1. AsBrZn2 (space group R3m): r2SCAN+rVV10 ΔHf -0.49 eV/atom
2. Ba2N (space group R-3m): DFT (PBEsol) ΔHf -0.72 eV/atom
3. GeHf4O16Si2Sn (space group P-4m2): DFT (LDA) (remark: doubtful: it includes the strain energy of another functional's geometry) ΔHf -3.14 eV/atom
4. BaTe3Ti (space group P6_3/mmc): LAK (remark: doubtful: it includes the strain energy of another functional's geometry) ΔHf -1.09 eV/atom
5. N2Na3O6P (space group Imm2): PBE+D3(BJ) ΔHf -1.20 eV/atom
6. AlOs2Ta (space group Fm-3m): PET-OMAD-S (machine-learned potential) ΔHf -0.50 eV/atom
7. TaWCN (space group Pmm2): DFT (r2SCAN) ΔHf -0.75 eV/atom
8. CuGaAsCl (space group Cc): PET-OMAD-S (machine-learned potential) ΔHf -0.25 eV/atom